Simulation summary

Within r²SCAN+rVV10, a (111)-oriented surface of tetragonal Hf-Ag compound Hf2Ag in I4/mcm is found to have a surface energy σ of 1.86 J/m^2.
Within r2SCAN meta-GGA, the (112) surface of SrNiSn3 in I4mm (no spin) is found to have a surface energy σ of 0.66 J/m^2.
A (100)-oriented surface of tetragonal Ho-Ni-In compound HoNi4In6 in I-42m (no spin) was studied in r2SCAN meta-GGA, where its surface energy σ equals 1.30 J/m^2.
Within r2SCAN meta-GGA, a (211)-oriented surface of tetragonal Fe-Co compound Fe11Co5 in P4/mmm is found to have a surface energy σ of 2.85 J/m^2.
Within r2SCAN meta-GGA, the (211) surface of Fe7Rh in Im-3m is found to have a surface energy σ of 2.54 J/m^2.
Within r²SCAN+rVV10, the (0001) surface of Sc6O in R-3 is found to have a surface energy σ of 1.52 J/m^2.
The (121) surface of ZnMnGeO4 in Pnma was studied in r2SCAN meta-GGA (remark: perhaps lowered by a distortion), where its surface energy σ equals 0.97 J/m^2.
A (010)-oriented surface of triclinic Hf15RhC8N8 in P1 was studied in r2SCAN meta-GGA, where its surface energy σ equals 1.95 J/m^2.
A (201)-oriented surface of tetragonal Zr-Au-Be compound Zr2AuBe2 in P4/mbm was studied in r2SCAN meta-GGA, where its surface energy σ equals 2.09 J/m^2.
Within r2SCAN meta-GGA, a (11-2)-oriented surface of monoclinic potassium silver bismuth chloride (KAgBiCl5) in C2/c is found to have a surface energy σ of 0.13 J/m^2.
Within r²SCAN+U, a (11-3)-oriented surface of double perovskite Ca2NiWO6 is found to have a surface energy σ of 1.26 J/m^2.
Within r²SCAN+rVV10, the (001) surface of stannite Cu2HgGeTe4 in I-42m is found to have a surface energy σ of 0.46 J/m^2.
Within r2SCAN meta-GGA, a (001)-oriented surface of monoclinic strontium gallium arsenide (SrGa2As2) in P2/m is found to have a surface energy σ of 0.49 J/m^2.
Within r²SCAN+rVV10, a (001)-oriented surface of tetragonal Cu-Au compound Cu7Au in P4/mmm is found to have a surface energy σ of 1.78 J/m^2.
Within r2SCAN meta-GGA, a (010)-oriented surface of orthorhombic Ca-Ni-Al compound CaNi3Al2 in Cmmm (no spin) is found to have a surface energy σ of 1.43 J/m^2.
The (100) surface of Ag2SnTe2S in Cmc21 was studied in r2SCAN meta-GGA, where its surface energy σ equals 0.11 J/m^2.